Ziman's formula (on r2SCAN's electron-phonon coupling, with PBEsol's spin-orbit correction) run on AlPt4Li3 (Im-3m, no. 229), spin-orbit: if heavy finished: (1/ρ)(dρ/dT) of the phonon-limited resistivity at 300 K in r2SCAN with any SOC correction = 0.366 % per K
Ziman's formula (on r2SCAN's electron-phonon coupling, with PBEsol's spin-orbit correction) run on Pt3B2 (R-3c, no. 167), spin-orbit: if heavy finished: (1/ρ)(dρ/dT) of the phonon-limited resistivity at 300 K in r2SCAN with any SOC correction = 0.380 % per K
Ziman's formula (on r2SCAN's electron-phonon coupling, with PBEsol's spin-orbit correction) run on HfBeSi (P63/mmc), spin-orbit: if heavy finished: (1/ρ)(dρ/dT) of the phonon-limited resistivity at 300 K in r2SCAN with any SOC correction = 0.426 % per K
Ziman's formula (on r2SCAN's electron-phonon coupling, with PBEsol's spin-orbit correction) run on Au2Pd7La3 (P4/mmm, no. 123), spin-orbit: if heavy finished: (1/ρ)(dρ/dT) of the phonon-limited resistivity at 300 K in r2SCAN with any SOC correction = 0.346 % per K
Ziman's formula (on r2SCAN's electron-phonon coupling, with PBEsol's spin-orbit correction) run on Al7ZnIr8 (Pm-3m, no. 221), spin-orbit: if heavy finished: (1/ρ)(dρ/dT) of the phonon-limited resistivity at 300 K in r2SCAN with any SOC correction = 0.397 % per K
Ziman's formula (on r2SCAN's electron-phonon coupling, with PBEsol's spin-orbit correction) run on Ta4CN3 (P-6m2), spin-orbit: if heavy finished: (1/ρ)(dρ/dT) of the phonon-limited resistivity at 300 K in r2SCAN with any SOC correction = 0.451 % per K
Ziman's formula (on r2SCAN's electron-phonon coupling, with PBEsol's spin-orbit correction) run on ordered Hf0.75Ti0.25Ru (Im-3m, no. 229), spin-orbit: if heavy finished: (1/ρ)(dρ/dT) of the phonon-limited resistivity at 300 K in r2SCAN with any SOC correction = 0.375 % per K
Ziman's formula (on r2SCAN's electron-phonon coupling, with PBEsol's spin-orbit correction) run on ScHfN2 (P4/mmm), spin-orbit: if heavy finished: (1/ρ)(dρ/dT) of the phonon-limited resistivity at 300 K in r2SCAN with any SOC correction = 0.472 % per K
Ziman's formula (on r2SCAN's electron-phonon coupling, with PBEsol's spin-orbit correction) run on BiSc3As2 (P-3m1, no. 164), spin-orbit: if heavy finished: (1/ρ)(dρ/dT) of the phonon-limited resistivity at 300 K in r2SCAN with any SOC correction = 0.372 % per K
Ziman's formula (on r2SCAN's electron-phonon coupling, with PBEsol's spin-orbit correction) run on Ta5As4 (I4/m, no. 87) finished: (1/ρ)(dρ/dT) of the phonon-limited resistivity at 300 K in r2SCAN with any SOC correction = 0.363 % per K
Ziman's formula (on r2SCAN's electron-phonon coupling, with PBEsol's spin-orbit correction) run on Pt7Te2Se6 (P-3m1, no. 164), spin-orbit: if heavy finished: (1/ρ)(dρ/dT) of the phonon-limited resistivity at 300 K in r2SCAN with any SOC correction = 0.353 % per K
Ziman's formula (on r2SCAN's electron-phonon coupling, with PBEsol's spin-orbit correction) run on Zn4Au3Rb3 (P-3m1, no. 164), spin-orbit: if heavy finished: (1/ρ)(dρ/dT) of the phonon-limited resistivity at 300 K in r2SCAN with any SOC correction = 0.342 % per K
Ziman's formula (on r2SCAN's electron-phonon coupling, with PBEsol's spin-orbit correction) run on Sn4IrNi2 (R-3m, no. 166), spin-orbit: if heavy finished: (1/ρ)(dρ/dT) of the phonon-limited resistivity at 300 K in r2SCAN with any SOC correction = 0.352 % per K
Ziman's formula (on r2SCAN's electron-phonon coupling, with PBEsol's spin-orbit correction) run on Ag2Pd2Lu (C2/m, no. 12), spin-orbit: if heavy finished: (1/ρ)(dρ/dT) of the phonon-limited resistivity at 300 K in r2SCAN with any SOC correction = 0.346 % per K
Ziman's formula (on r2SCAN's electron-phonon coupling, with PBEsol's spin-orbit correction) run on Al5Cd3Ac2 (P-4m2, no. 115), spin-orbit: if heavy finished: (1/ρ)(dρ/dT) of the phonon-limited resistivity at 300 K in r2SCAN with any SOC correction = 0.364 % per K
Ziman's formula (on r2SCAN's electron-phonon coupling, with PBEsol's spin-orbit correction) run on TaB (Cmcm, no. 63), spin-orbit: if heavy finished: (1/ρ)(dρ/dT) of the phonon-limited resistivity at 300 K in r2SCAN with any SOC correction = 0.439 % per K
Ziman's formula (on r2SCAN's electron-phonon coupling, with PBEsol's spin-orbit correction) run on NbHfC2 (R-3m, no. 166), spin-orbit: if heavy finished: (1/ρ)(dρ/dT) of the phonon-limited resistivity at 300 K in r2SCAN with any SOC correction = 0.445 % per K
Ziman's formula (on r2SCAN's electron-phonon coupling, with PBEsol's spin-orbit correction) run on HfTaSb (Pnma), spin-orbit: if heavy finished: (1/ρ)(dρ/dT) of the phonon-limited resistivity at 300 K in r2SCAN with any SOC correction = 0.350 % per K
Ziman's formula (on r2SCAN's electron-phonon coupling, with PBEsol's spin-orbit correction) run on HfLu2N3 (P-3m1, no. 164), spin-orbit: if heavy finished: (1/ρ)(dρ/dT) of the phonon-limited resistivity at 300 K in r2SCAN with any SOC correction = 0.458 % per K
Ziman's formula (on r2SCAN's electron-phonon coupling, with PBEsol's spin-orbit correction) run on ordered TaGe0.5Si1.5 (P4mm, no. 99), spin-orbit: if heavy finished: (1/ρ)(dρ/dT) of the phonon-limited resistivity at 300 K in r2SCAN with any SOC correction = 0.392 % per K
Ziman's formula (on r2SCAN's electron-phonon coupling, with PBEsol's spin-orbit correction) run on IrCaSi (P4/nmm, no. 129), spin-orbit: if heavy finished: (1/ρ)(dρ/dT) of the phonon-limited resistivity at 300 K in r2SCAN with any SOC correction = 0.382 % per K
Ziman's formula (on r2SCAN's electron-phonon coupling, with PBEsol's spin-orbit correction) run on Rh3AlBi2 (P63/mcm), spin-orbit: if heavy finished: (1/ρ)(dρ/dT) of the phonon-limited resistivity at 300 K in r2SCAN with any SOC correction = 0.347 % per K
Ziman's formula (on r2SCAN's electron-phonon coupling, with PBEsol's spin-orbit correction) run on AlTc3Mo2W (P4/mmm, no. 123), spin-orbit: if heavy finished: (1/ρ)(dρ/dT) of the phonon-limited resistivity at 300 K in r2SCAN with any SOC correction = 0.378 % per K
Ziman's formula (on r2SCAN's electron-phonon coupling, with PBEsol's spin-orbit correction) run on In2SbTe (P4/mmm, no. 123), spin-orbit: if heavy finished: (1/ρ)(dρ/dT) of the phonon-limited resistivity at 300 K in r2SCAN with any SOC correction = 0.342 % per K